Computed values

hybrid DFT (HSE06) predicts that an O vacancy with added 2 H near the interface of amorphous SiO2 on amorphous InGaZnO4 (6.4 Å into the amorphous InGaZnO4 from interface 1) (remark: one site in one model; the passivant doesn't stay bonded at the defect; its depth differs with its charge) has a net spin magnetic moment in charge state +3 of 1 μ_B and a highest Hirshfeld atomic spin density, on Ga, q = +3 of 0.35 μ_B.

DFT (r2SCAN) gives a free-standing [100] nanowire (d = 1.85 nm) of AlIr [Pm-3m] (60-atom Al30Ir30 repeat unit, axial transport at 300 K) (remark: not checked against measurements; the k-mesh may miscount a channel) a ballistic conductance of 22.0 G₀, an area-specific ballistic conductance G_bal/A of 0.634 ×10¹⁵ S/m², a specific ballistic conductance (G/A) divided by its bulk value of 1.97 and a ratio of electrical conductivity to that of the bulk for a common constant relaxation time of 1.69.

HSE06-D3//r²SCAN+rVV10 predicts that SiH(NMe2)3 adsorbed on a free monolayer of MoS2 (molecular adsorption, coverage 0.72 nm⁻²) (remark: not checked against measurements) has a binding energy to the surface (negative if bound) of -0.89 eV.

DFT (PBEsol) predicts that anatase TiO2 with 2 In for Ti and 1 O vacancy in 12 formula units (lowest arrangement found, stress-free, space group P1, the ideal anatase cell's axes a ≤ b) (remark: the same calculation in PBEsol on the r2SCAN+rVV10 structure missed its lab check) has an ion-clamped dielectric constant in the a direction of 5.91, a bb component of the electronic dielectric tensor of 5.38 and a high-frequency dielectric constant along c of 5.50.